## alpha-cristobalite silicon(IV) oxide [P41212]
G0W0@r2SCAN results
minimum vertical band gap from one-shot GW with spin-orbit coupling: 9.60 eV
calculated G₀W₀+SOC gap difference Eg(direct) − Eg(fundamental): 0.00 eV

## rhombohedral sodium bismuth disulfide [R-3m]
G0W0@r2SCAN (with r2SCAN's spin-orbit coupling added) results
minimum vertical band gap from one-shot GW with spin-orbit coupling: 1.82 eV
calculated G₀W₀+SOC gap difference Eg(direct) − Eg(fundamental): 0.10 eV

## triclinic Nb2TeSe3I4 [P-1]
G0W0@r2SCAN (with r2SCAN's spin-orbit coupling added) results
minimum vertical band gap from one-shot GW with spin-orbit coupling: 1.34 eV
calculated G₀W₀+SOC gap difference Eg(direct) − Eg(fundamental): 0.04 eV

## Mg2Au3TaO6 [C2/m]
G0W0@r2SCAN (with r2SCAN's spin-orbit coupling added) results
minimum vertical band gap from one-shot GW with spin-orbit coupling: 2.19 eV
calculated G₀W₀+SOC gap difference Eg(direct) − Eg(fundamental): 0.19 eV

## MgGa2SnAs4 [I-42m]
G0W0@r2SCAN (with r2SCAN's spin-orbit coupling added) results
minimum vertical band gap from one-shot GW with spin-orbit coupling: 1.20 eV
calculated G₀W₀+SOC gap difference Eg(direct) − Eg(fundamental): 0.00 eV

## monoclinic CaLu2ZrTe6 (calcium lutetium zirconium telluride) [C2/m]
G0W0@r2SCAN (with r2SCAN's spin-orbit coupling added) results
minimum vertical band gap from one-shot GW with spin-orbit coupling: 1.47 eV
calculated G₀W₀+SOC gap difference Eg(direct) − Eg(fundamental): 0.53 eV

## triclinic CdZn3In2Al2As4S4 [P1]
G0W0@r2SCAN (with r2SCAN's spin-orbit coupling added) results
minimum vertical band gap from one-shot GW with spin-orbit coupling: 1.95 eV
calculated G₀W₀+SOC gap difference Eg(direct) − Eg(fundamental): 0.02 eV

## trigonal Cd2Al2S5 (cadmium aluminum sulfide) [P-3m1]
G0W0@r2SCAN (with r2SCAN's spin-orbit coupling added) results
minimum vertical band gap from one-shot GW with spin-orbit coupling: 2.62 eV
calculated G₀W₀+SOC gap difference Eg(direct) − Eg(fundamental): 0.08 eV

## triclinic Ac5Sb4F3 [P-1]
G0W0@r2SCAN (with r2SCAN's spin-orbit coupling added) results
minimum vertical band gap from one-shot GW with spin-orbit coupling: 0.47 eV
calculated G₀W₀+SOC gap difference Eg(direct) − Eg(fundamental): 0.14 eV

## tetragonal La2YO3TeI [P4/nmm]
G0W0@r2SCAN (with r2SCAN's spin-orbit coupling added) results
minimum vertical band gap from one-shot GW with spin-orbit coupling: 3.65 eV
calculated G₀W₀+SOC gap difference Eg(direct) − Eg(fundamental): 0.31 eV

## PbZn2(PO4)2 [P21/c]
G0W0@r2SCAN (with r2SCAN's spin-orbit coupling added) results
minimum vertical band gap from one-shot GW with spin-orbit coupling: 6.67 eV
calculated G₀W₀+SOC gap difference Eg(direct) − Eg(fundamental): 0.08 eV

## tetragonal CdInGaGeN4 [I-4]
G0W0@r2SCAN (with r2SCAN's spin-orbit coupling added) results
minimum vertical band gap from one-shot GW with spin-orbit coupling: 1.72 eV
calculated G₀W₀+SOC gap difference Eg(direct) − Eg(fundamental): 0.00 eV

## trigonal SrBeBiH (strontium beryllium bismuth hydride) [P-3m1]
G0W0@r2SCAN (with r2SCAN's spin-orbit coupling added) results
minimum vertical band gap from one-shot GW with spin-orbit coupling: 1.95 eV
calculated G₀W₀+SOC gap difference Eg(direct) − Eg(fundamental): 1.00 eV

## monoclinic Sc4TeS5 [C2]
G0W0@r2SCAN (with r2SCAN's spin-orbit coupling added) results
minimum vertical band gap from one-shot GW with spin-orbit coupling: 2.41 eV
calculated G₀W₀+SOC gap difference Eg(direct) − Eg(fundamental): 0.19 eV

## triclinic Zr3TiSn4O12 (zirconium titanium tin oxide) [P1]
G0W0@r2SCAN (with r2SCAN's spin-orbit coupling added) results
minimum vertical band gap from one-shot GW with spin-orbit coupling: 3.70 eV
calculated G₀W₀+SOC gap difference Eg(direct) − Eg(fundamental): 0.07 eV

## monoclinic Tl(SO4)F [C2/c]
G0W0@r2SCAN (with r2SCAN's spin-orbit coupling added) results
minimum vertical band gap from one-shot GW with spin-orbit coupling: 4.56 eV
calculated G₀W₀+SOC gap difference Eg(direct) − Eg(fundamental): 0.00 eV

## orthorhombic cadmium aluminum oxide [Pnma]
G0W0@r2SCAN (with r2SCAN's spin-orbit coupling added) results
minimum vertical band gap from one-shot GW with spin-orbit coupling: 5.24 eV
calculated G₀W₀+SOC gap difference Eg(direct) − Eg(fundamental): 0.02 eV

## orthorhombic OsSiAsP [Pnma]
G0W0@r2SCAN (with r2SCAN's spin-orbit coupling added) results
minimum vertical band gap from one-shot GW with spin-orbit coupling: 1.23 eV
calculated G₀W₀+SOC gap difference Eg(direct) − Eg(fundamental): 0.25 eV

## Y2Th4SnSe12 [Pm]
G0W0@r2SCAN (with r2SCAN's spin-orbit coupling added) results
minimum vertical band gap from one-shot GW with spin-orbit coupling: 1.24 eV
calculated G₀W₀+SOC gap difference Eg(direct) − Eg(fundamental): 0.06 eV

## Cd3Te2F2 [P42/nmc]
G0W0@r2SCAN (with r2SCAN's spin-orbit coupling added) results
minimum vertical band gap from one-shot GW with spin-orbit coupling: 1.11 eV
calculated G₀W₀+SOC gap difference Eg(direct) − Eg(fundamental): 0.00 eV

## orthorhombic CdSe2 (cadmium selenide) [Pnnm]
G0W0@r2SCAN (with r2SCAN's spin-orbit coupling added) results
minimum vertical band gap from one-shot GW with spin-orbit coupling: 1.29 eV
calculated G₀W₀+SOC gap difference Eg(direct) − Eg(fundamental): 0.32 eV

## trigonal BaZn2As2 (barium zinc arsenide) [P-3m1]
G0W0@r2SCAN (with r2SCAN's spin-orbit coupling added) results
minimum vertical band gap from one-shot GW with spin-orbit coupling: 1.02 eV
calculated G₀W₀+SOC gap difference Eg(direct) − Eg(fundamental): 0.09 eV

## trigonal Zn2Sc3In5Sn2O18 [P3]
G0W0@r2SCAN (with r2SCAN's spin-orbit coupling added) results
minimum vertical band gap from one-shot GW with spin-orbit coupling: 4.31 eV
calculated G₀W₀+SOC gap difference Eg(direct) − Eg(fundamental): 0.03 eV

## rhombohedral K4AgAsSe [R3m]
G0W0@r2SCAN (with r2SCAN's spin-orbit coupling added) results
minimum vertical band gap from one-shot GW with spin-orbit coupling: 1.71 eV
calculated G₀W₀+SOC gap difference Eg(direct) − Eg(fundamental): 0.00 eV